According to DFT (r2SCAN), RuIrO₄ [Cmmm] has a rms displacement along one axis at 298 K (Ru) of 0.047 Å, a rms displacement along one axis at 298 K (Ir) of 0.044 Å and a rms displacement along one axis at 298 K (O) of 0.063 Å.
According to r²SCAN+rVV10, BaGd2Se4 [Pnma] has a rms displacement along one axis at 298 K (Ba) of 0.100 Å, a rms displacement along one axis at 298 K (Gd) of 0.092 Å and a rms displacement along one axis at 298 K (Se) of 0.096 Å.
According to r²SCAN+rVV10, SiSe2 [P21/c] has a rms displacement along one axis at 298 K (Si) of 0.131 Å and a rms displacement along one axis at 298 K (Se) of 0.143 Å.
At the DFT (r2SCAN) level, MgMnMo₂N₄ [P2/c] shows a rms displacement along one axis at 298 K (Mg) of 0.062 Å, a rms displacement along one axis at 298 K (Mn) of 0.076 Å, a rms displacement along one axis at 298 K (Mo) of 0.041 Å and a rms displacement along one axis at 298 K (N) of 0.058 Å.
At the r²SCAN+U level, Ba₂CaCuMn₂F₁₄ [C2/c] shows a rms displacement along one axis at 298 K (Ba) of 0.099 Å, a rms displacement along one axis at 298 K (Ca) of 0.090 Å, a rms displacement along one axis at 298 K (Cu) of 0.092 Å, a rms displacement along one axis at 298 K (Mn) of 0.085 Å and a rms displacement along one axis at 298 K (F) of 0.119 Å.
At the r²SCAN+rVV10 level, Sn₃As₄ [P4̄3m] shows a rms displacement along one axis at 298 K (Sn) of 0.108 Å and a rms displacement along one axis at 298 K (As) of 0.112 Å.
According to DFT (r2SCAN), Ti₄NbC₄ [I4/m] has a rms displacement along one axis at 298 K (Ti) of 0.052 Å, a rms displacement along one axis at 298 K (Nb) of 0.062 Å and a rms displacement along one axis at 298 K (C) of 0.059 Å.
According to r²SCAN+rVV10, Cs₃TaS₄ [Pnma] has a rms displacement along one axis at 298 K (Cs) of 0.179 Å, a rms displacement along one axis at 298 K (Ta) of 0.135 Å and a rms displacement along one axis at 298 K (S) of 0.171 Å.
At the DFT (r2SCAN) level, RbNa2BO3 [Pmmn] shows a rms displacement along one axis at 298 K (Rb) of 0.125 Å, a rms displacement along one axis at 298 K (Na) of 0.112 Å, a rms displacement along one axis at 298 K (B) of 0.092 Å and a rms displacement along one axis at 298 K (O) of 0.115 Å.
At the DFT (r2SCAN) level, MnSc₂ZrS₆ [R3] shows a rms displacement along one axis at 298 K (Mn) of 0.108 Å, a rms displacement along one axis at 298 K (Sc) of 0.091 Å, a rms displacement along one axis at 298 K (Zr) of 0.088 Å and a rms displacement along one axis at 298 K (S) of 0.093 Å.
At the r²SCAN+U level, Ba₂MnO₃ [C2/c] shows a rms displacement along one axis at 298 K (Ba) of 0.092 Å, a rms displacement along one axis at 298 K (Mn) of 0.085 Å and a rms displacement along one axis at 298 K (O) of 0.107 Å.
At the DFT (r2SCAN) level, Zn2SiO5 [Imm2] shows a rms displacement along one axis at 298 K (Zn) of 0.091 Å, a rms displacement along one axis at 298 K (Si) of 0.077 Å and a rms displacement along one axis at 298 K (O) of 0.108 Å.
According to DFT (r2SCAN), LiGeNbO5 [Pnma] has a rms displacement along one axis at 298 K (Li) of 0.167 Å, a rms displacement along one axis at 298 K (Ge) of 0.069 Å, a rms displacement along one axis at 298 K (Nb) of 0.066 Å and a rms displacement along one axis at 298 K (O) of 0.097 Å.
According to r²SCAN+U, gadolinium chromium borate [R32] has a rms displacement along one axis at 298 K (Gd) of 0.076 Å, a rms displacement along one axis at 298 K (Cr) of 0.058 Å, a rms displacement along one axis at 298 K (B) of 0.068 Å and a rms displacement along one axis at 298 K (O) of 0.081 Å.
According to DFT (r2SCAN), CaCd2As2 [P-3m1] has a rms displacement along one axis at 298 K (Ca) of 0.110 Å, a rms displacement along one axis at 298 K (Cd) of 0.113 Å and a rms displacement along one axis at 298 K (As) of 0.097 Å.
At the DFT (r2SCAN) level, BaAg₂O₂ [I4₁/amd] shows a rms displacement along one axis at 298 K (Ag) of 0.130 Å, a rms displacement along one axis at 298 K (Ba) of 0.110 Å and a rms displacement along one axis at 298 K (O) of 0.136 Å.
At the DFT (r2SCAN) level, Tm2ZnS4 [Pnma] shows a rms displacement along one axis at 298 K (Tm) of 0.092 Å, a rms displacement along one axis at 298 K (Zn) of 0.109 Å and a rms displacement along one axis at 298 K (S) of 0.094 Å.
According to r²SCAN+rVV10, Cs₃Ba₂USe₆ [C2/m] has a rms displacement along one axis at 298 K (Cs) of 0.161 Å, a rms displacement along one axis at 298 K (Ba) of 0.116 Å, a rms displacement along one axis at 298 K (U) of 0.093 Å and a rms displacement along one axis at 298 K (Se) of 0.118 Å.
According to DFT (r2SCAN), L10-ordered MnGa has a rms displacement along one axis at 298 K (Mn) of 0.079 Å and a rms displacement along one axis at 298 K (Ga) of 0.077 Å.
According to DFT (r2SCAN), TiW3 [Fm-3m] has a rms displacement along one axis at 298 K (Ti) of 0.059 Å and a rms displacement along one axis at 298 K (W) of 0.052 Å.
According to r²SCAN+rVV10, Ge8Se7S [P-1] has a rms displacement along one axis at 298 K (Ge) of 0.123 Å, a rms displacement along one axis at 298 K (Se) of 0.115 Å and a rms displacement along one axis at 298 K (S) of 0.118 Å.
According to DFT (r2SCAN), BaIn2(P2O7)2 [C2/c] has a rms displacement along one axis at 298 K (Ba) of 0.141 Å, a rms displacement along one axis at 298 K (In) of 0.074 Å, a rms displacement along one axis at 298 K (P) of 0.076 Å and a rms displacement along one axis at 298 K (O) of 0.104 Å.
According to r²SCAN+rVV10, BaSrMgSe₃ [Pnma] has a rms displacement along one axis at 298 K (Ba) of 0.103 Å, a rms displacement along one axis at 298 K (Sr) of 0.108 Å, a rms displacement along one axis at 298 K (Mg) of 0.103 Å and a rms displacement along one axis at 298 K (Se) of 0.105 Å.
At the r²SCAN+rVV10 level, CuPdF₄ [P2₁/c] shows a rms displacement along one axis at 298 K (Cu) of 0.113 Å, a rms displacement along one axis at 298 K (Pd) of 0.099 Å and a rms displacement along one axis at 298 K (F) of 0.131 Å.
At the DFT (r2SCAN) level, GaAl₃O₆ [P1̄] shows a rms displacement along one axis at 298 K (Ga) of 0.058 Å, a rms displacement along one axis at 298 K (Al) of 0.059 Å and a rms displacement along one axis at 298 K (O) of 0.065 Å.
According to DFT (r2SCAN), RuNbO₄ [I4₁md] has a rms displacement along one axis at 298 K (Ru) of 0.053 Å, a rms displacement along one axis at 298 K (Nb) of 0.065 Å and a rms displacement along one axis at 298 K (O) of 0.073 Å.
At the DFT (r2SCAN) level, L21 Co₂CrGa shows a rms displacement along one axis at 298 K (Co) of 0.069 Å, a rms displacement along one axis at 298 K (Cr) of 0.065 Å and a rms displacement along one axis at 298 K (Ga) of 0.069 Å.
At the DFT (r2SCAN) level, hafnium oxysulfide [P2₁3] shows a rms displacement along one axis at 298 K (Hf) of 0.062 Å, a rms displacement along one axis at 298 K (O) of 0.075 Å and a rms displacement along one axis at 298 K (S) of 0.070 Å.
At the DFT (r2SCAN) level, alpha-scandium shows a rms displacement along one axis at 298 K (Sc) of 0.091 Å.
At the r²SCAN+rVV10 level, Sr₃CaTe₄ [Cmmm] shows a rms displacement along one axis at 298 K (Sr) of 0.107 Å, a rms displacement along one axis at 298 K (Ca) of 0.115 Å and a rms displacement along one axis at 298 K (Te) of 0.104 Å.
At the DFT (r2SCAN) level, Cs2IrF6 [P-3m1] shows a rms displacement along one axis at 298 K (Cs) of 0.143 Å, a rms displacement along one axis at 298 K (Ir) of 0.118 Å and a rms displacement along one axis at 298 K (F) of 0.160 Å.
According to r²SCAN+rVV10, KAl₂Br₇ [P2₁/c] has a rms displacement along one axis at 298 K (K) of 0.238 Å, a rms displacement along one axis at 298 K (Al) of 0.173 Å and a rms displacement along one axis at 298 K (Br) of 0.212 Å.